Computed values

| Formula | Symmetry | System | Theory | Remark | Result |
|---|---|---|---|---|---|
| orthorhombic Sr₃MnN₃ | No. 63 | neutral V_N defect (site 2 of 2), cell size N_atoms = 28 | r2SCAN | - | mean outward relaxation of the nearest neighbours around the defect 0.127 angstrom; max. displacement of host atoms 0.163 angstrom |
| monoclinic SrNi₁₁AuB₆ | No. 8 | - | r²SCAN+SOC | - | average DOS within approximately ±0.4 eV of the Fermi level 0.473 states/eV per atom |
| IrN2 | P21/c | (001) surface, 6.9 Å film | LDA | doubtful: it includes the strain energy of another functional's geometry | γ_surf 1.45 J m⁻² |
| Pb2SnSSe2 | Imm2 | - | PBEsol | - | calculated band gap 0.00 eV |
| K2SCl6 | Fm-3m | neutral Cl vacancy, 36-atom cell, from the pure elements | LDA | doubtful: it includes the strain energy of another functional's geometry | energy of formation 1.68 eV |
| MgMnSe2O8 | I-4m2 | - | r²SCAN+rVV10 | - | max. atomic spin moment m_s 4.572 μB |
| tetragonal Zr₂Ti₂CuAg | No. 99 | - | PBEsol | - | D_calc 7.047 g/cm3; mean nearest-neighbour distance 2.771 angstrom; average distance from Ag to its 14 nearest neighbors 3.035 angstrom; average distance from Cu to its 14 nearest neighbors 3.010 angstrom |
| tetragonal DyCuAs₂ | No. 129 | - | PBEsol+SOC | - | calculated band gap 0.00 eV |
| tetragonal Ti₅In₂Sb | No. 139 | neutral V_Sb defect, cell size N_atoms = 32 | TM | - | average DOS within approximately ±0.4 eV of the Fermi level 1.068 states/eV per atom |
| tetragonal LaAuAl₃Ga₃ | No. 99 | - | PBEsol | - | volume 19.6 Å3/atom |
| tetragonal SrAg₂GaGe | No. 107 | (100) facet, 9.0 Å slab | PBEsol | - | WF 3.61 eV |
| Fe₅Rh | - | film, in (100) orientation,, film thickness ~13 Å | PBEsol | - | magnetization M 2.34 Bohr magnetons per atom |
| monoclinic MgCd₃Hg₃Te₇ | No. 8 | neutral Te_Hg defect (site 3 of 3), supercell size: 42 atoms, reference: pure elements | LDA | doubtful: it includes the strain energy of another functional's geometry | energy of formation 1.60 eV |
| monoclinic Ta₅Ru₆Pt | No. 12 | neutral V_Ta defect (site 2 of 3), cell size N_atoms = 24 | r2SCAN | - | mean outward relaxation of the nearest neighbours around the defect 0.021 angstrom; max. displacement of host atoms 0.085 angstrom |
| tetragonal RuAl₅ | No. 140 | Pt_Ru defect, 1 in every 8 substituted | HSE06 | doubtful: it includes the strain energy of another functional's geometry | energy of substitution -1.05 eV |
| cubic ZrNiCu₄ | No. 216 | - | r2SCAN | - | unit-cell edge length a 6.776 angstrom |